Simulation summary

orthorhombic N1 Sc1 Ti1(100) surface (Pnma, no. 62), thickness t = 10.6 Å by optB86b-vdW (remark: doubtful: the cells may differ in a second way, such as a distortion that only some of them made, so their differences needn't come from the stated change) => E$_{vac}$ − E$_{F}$ 3.53 eV
orthorhombic Cu1 V9(010) surface (Cmmm, no. 65), thickness t = 7.9 Å by GGA-PBEsol => E$_{vac}$ − E$_{F}$ 4.67 eV
YZnGa3, (100) film, about 8 Å thick by LDA => E$_{vac}$ − E$_{F}$ 4.41 eV
tetragonal Au1 Ba1 Mg2 Pt1(100) surface (I4mm, no. 107), thickness t = 8.7 Å by HSE06 => E$_{vac}$ − E$_{F}$ 3.19 eV